Simulation summary

Q: What does r2SCAN+rVV10//rev-vdW-DF2 give for SiN(C(CH3)(NCH3))(CH3) adsorbed on Ru(10-15) (remark: the same calculation in rev-vdW-DF2 missed its lab check)?
A: The formation energy (against CH4(g), NH3(g), SiH4(g) and H2(g)) is 0.31 eV.

Q: What does r2SCAN+rVV10//rev-vdW-DF2 give for CH₂C(O)CHCCH on the Sc/Si-terminated ScSi(010) surface (c < a < b setting) (remark: the same calculation in rev-vdW-DF2 missed its lab check)?
A: The formation energy (against CH4(g), H2O(g) and H2(g)) is 5.15 eV.

Q: What does HISS give for interstitial Cl in amorphous InGaZnO₄ (cooling rate of 3 × 10¹² K/s) (at a site where it rests at charge -1 as a chloride ion, with Cl bonded to In at 2.64 Å, Ga at 2.65 Å, Fermi level at the conduction band minimum, against ½Cl2) (remark: a learned potential made the glass; not checked against measurements; one site in one model)?
A: The formation energy (charge -1) is -1.55 eV.

Q: What does HSE06 hybrid DFT give for an O vacancy near the interface of Si2N2O on Si(001) (2.3 Å into the amorphous Si2N2O from interface 2, at a site bonded to 2 Si, Fermi level at the VBM of Si, against O2 molecules) (remark: one site in one model; not checked against measurements)?
A: The formation energy (charge 0) is 5.25 eV.